compound & case & functional & remark & result \\
\hline
oxygen vacancy (V_O) in the vicinity of the β-Ga2O3(-201)/amorphous Al2O3 interface & 1.0 Å into the amorphous Al2O3 from interface 2, total charge 0, reaction: the O vacancy + H2 → 2 H on its cations & DFT (r2SCAN) & one path at one site in one model; not checked against measurements & E_IS relative to neutral site + H2(g) 0.42 eV; transition-state energy relative to the isolated neutral site and gas-phase H2 1.34 eV; final-state energy relative to the isolated neutral site and gas-phase H2 -1.46 eV \\
gaseous La(NH2)(NEtMe)2 & name: amidobis(ethylmethylamido)lanthanum & G0W0@ωB97X-D3(BJ)//ωB97X-D3(BJ) & not checked against measurements & IE of occupied level 7, numbered from the top with degenerate levels merged 11.9 eV; IE of occupied level 8, numbered from the top with degenerate levels merged 12.2 eV; IE of occupied level 9, numbered from the top with degenerate levels merged 12.4 eV; IE of occupied level 10, numbered from the top with degenerate levels merged 13.2 eV; IE of occupied level 11, numbered from the top with degenerate levels merged 14.1 eV; IE of occupied level 12, numbered from the top with degenerate levels merged 14.3 eV \\